DFT results

1. Sc4RhPt2Pd (R-3m), Zn substituting for Pt, 1 in 8: HSE N(E) within ~0.4 eV of E$_{F}$ 0.433 states/eV per atom
2. BaPdSnSi$_{2}$ (I4mm), cadmium dopant on a palladium site, 1 out of 5: r²SCAN N(E) within ~0.4 eV of E$_{F}$ 0.303 states/eV per atom
3. Ru$_{2}$NiCu (P4/mmm), neutral copper monovacancy, 36-site supercell: HSE N(E) within ~0.4 eV of E$_{F}$ 0.780 states/eV per atom
4. BeSnPBi (Cc): GGA-PBEsol N(E) within ~0.4 eV of E$_{F}$ 0.088 states/eV per atom
5. ordered Zr$_{1.5}$Ti$_{0.5}$Ge (Fmm2): AM05 N(E) within ~0.4 eV of E$_{F}$ 0.652 states/eV per atom
6. Hf$_{2}$Zr$_{3}$CrN$_{6}$ (P$\bar{3}$m1), vanadium dopant on a hafnium site, 1 out of 6: r²SCAN N(E) within ~0.4 eV of E$_{F}$ 0.266 states/eV per atom, spin polarisation in the vicinity of the Fermi level -10.70 %, net spin magnetisation per cell 9.687 Bohr magnetons, maximum local spin moment 2.366 Bohr magnetons
7. NiAu$_{2}$Sb$_{6}$ (P$\bar{3}$1m), neutral interstitial xenon, 27-site supercell: GGA-PBEsol N(E) within ~0.4 eV of E$_{F}$ 0.440 states/eV per atom
8. Nb2GaC MAX phase (P63/mmc): r2SCAN+D3(BJ) N(E) within ~0.4 eV of E$_{F}$ 0.374 states/eV per atom
9. Hf$_{3}$Zr$_{3}$TaN$_{8}$ (R$\bar{3}$m), neutral hafnium monovacancy, 30-site supercell: HSE N(E) within ~0.4 eV of E$_{F}$ 0.174 states/eV per atom
10. Nb$_{4}$Ag$_{3}$AuIn$_{4}$ (Imm2): GGA-PBEsol N(E) within ~0.4 eV of E$_{F}$ 0.928 states/eV per atom, NbAuIn–NbAgIn mixing energy (P63/mmc endmembers as reference) -0.253 meV atom⁻¹
11. Ba$_{2}$CuN$_{2}$ (I4/mmm), strontium dopant on a barium site, 1 out of 10: GGA-PBEsol N(E) within ~0.4 eV of E$_{F}$ 0.562 states/eV per atom
12. Mg$_{3}$Rh$_{3}$In (R$\bar{3}$m), neutral indium interstitial, 28-site supercell: TPSS N(E) within ~0.4 eV of E$_{F}$ 0.276 states/eV per atom
13. Pd2Te3 (R-3c), I substituting for Te, 1 in 18: HSE12s N(E) within ~0.4 eV of E$_{F}$ 0.441 states/eV per atom
14. Sc$_{4}$S (R$\bar{3}$m), phosphorus dopant on a sulfur site, 1 out of 7: DFT-LDA N(E) within ~0.4 eV of E$_{F}$ 1.410 states/eV per atom
15. Ru$_{2}$Al$_{3}$ (I4/mmm), tantalum dopant on a ruthenium site, 1 out of 10: r2SCAN+SOC N(E) within ~0.4 eV of E$_{F}$ 0.259 states/eV per atom
16. anti-ThCr2Si2-type La$_{2}$BiO$_{2}$, magnesium dopant on a bismuth site, Mg doping level: 11.1%: HSE (remark: doubtful: the k-mesh, or the interpolation on it, may be too coarse) N(E) within ~0.4 eV of E$_{F}$ 0.129 states/eV per atom
17. SrIrZn$_{2}$ (P6$_{3}$/mmc): optPBE-vdW N(E) within ~0.4 eV of E$_{F}$ 0.521 states/eV per atom
18. TaSn$_{2}$S$_{3}$Se$_{3}$ (P3m1), neutral tantalum monovacancy, 36-site supercell: DFT-LDA N(E) within ~0.4 eV of E$_{F}$ 0.224 states/eV per atom
19. Zr$_{6}$AuSn$_{2}$ (P31m): r²SCAN N(E) within ~0.4 eV of E$_{F}$ 0.895 states/eV per atom
20. ZrTi$_{3}$Pt$_{4}$Si$_{4}$ (Pm): rMS-RPBEl N(E) within ~0.4 eV of E$_{F}$ 0.375 states/eV per atom
21. Y$_{4}$Ga$_{2}$Sn$_{3}$Ge (Cm): HSE N(E) within ~0.4 eV of E$_{F}$ 0.411 states/eV per atom, Y$_{2}$GaGe$_{2}$–Y$_{2}$GaSn$_{2}$ mixing energy (Immm endmembers as reference) 17.92 meV atom⁻¹
22. V$_{3}$C$_{2}$ (Cmcm), iron dopant on a vanadium site (4-fold site), 1 out of 18: r²SCAN N(E) within ~0.4 eV of E$_{F}$ 0.561 states/eV per atom
23. Fe$_{11}$Si$_{5}$ (Pm$\bar{3}$m), iridium dopant on a silicon site (site 3 of 3), 1 out of 10: GGA-PBEsol N(E) within ~0.4 eV of E$_{F}$ 0.900 states/eV per atom, spin polarisation in the vicinity of the Fermi level 29.96 %, net spin magnetisation per cell 25.37 Bohr magnetons, maximum local spin moment 2.521 Bohr magnetons
24. inverse Heusler Fe$_{2}$CoGe, copper dopant on an iron site (next to 4 Fe and 4 Ge), Cu doping level: 25%: r²SCAN N(E) within ~0.4 eV of E$_{F}$ 0.457 states/eV per atom, spin polarisation in the vicinity of the Fermi level -26.57 %, net spin magnetisation per cell 10.76 Bohr magnetons, maximum local spin moment 2.942 Bohr magnetons
25. FeCoGaSi (F$\bar{4}$3m), neutral gallium monovacancy, 32-site supercell: MS1 N(E) within ~0.4 eV of E$_{F}$ 0.196 states/eV per atom
26. Na$_{2}$AgPbCl$_{6}$ (R3), magnesium dopant on a sodium site (site 1 of 2), 1 out of 8: GGA-PBEsol N(E) within ~0.4 eV of E$_{F}$ 0.308 states/eV per atom
27. Ru$_{2}$NiB$_{2}$ (P4/mbm): optB88-vdW N(E) within ~0.4 eV of E$_{F}$ 0.660 states/eV per atom
28. Ir$_{2}$Pt$_{6}$GeSi$_{7}$ (Pm): GGA-PBEsol N(E) within ~0.4 eV of E$_{F}$ 0.209 states/eV per atom
29. Ca$_{2}$Pt$_{4}$ZnSn$_{3}$ (C222), cadmium dopant on a tin site (4-fold site), 1 out of 9: BEEF-vdW N(E) within ~0.4 eV of E$_{F}$ 0.474 states/eV per atom
30. Pd$_{3}$Bi$_{2}$S$_{2}$ (I2$_{1}$3), neutral palladium monovacancy, 28-site supercell: GGA-PBEsol N(E) within ~0.4 eV of E$_{F}$ 0.316 states/eV per atom
31. ordered Ta$_{0.5}$Nb$_{1.5}$C (Pmn2$_{1}$), neutral niobium monovacancy (site 1 of 3), 24-site supercell: DFT-LDA N(E) within ~0.4 eV of E$_{F}$ 0.559 states/eV per atom
32. CaGa3Al (I4mm): r2SCAN+D3(BJ) N(E) within ~0.4 eV of E$_{F}$ 0.217 states/eV per atom